Sr2MnO4, thin film exposing the (001) face, approximately 12 Å thick by PBE (remark: not the ground state; doubtful) → density of states within about 0.2 eV of the Fermi level 0.072 states/eV per atom, spin polarisation near the Fermi level 99.97 %
FeCoSi4 (space group R-3m) by r2SCAN → density of states within about 0.2 eV of the Fermi level 0.552 states/eV per atom
orthorhombic FeS (space group Pnma), (001) slab, film thickness 5.6 Å by optB86b-vdW (remark: doubtful) → density of states within about 0.2 eV of the Fermi level 0.511 states/eV per atom
Co (space group Fm-3m), (001) surface, 14.1 Å film by WC → density of states within about 0.2 eV of the Fermi level 1.197 states/eV per atom, spin polarisation near the Fermi level -74.50 %, largest spin moment on one atom 1.867 μB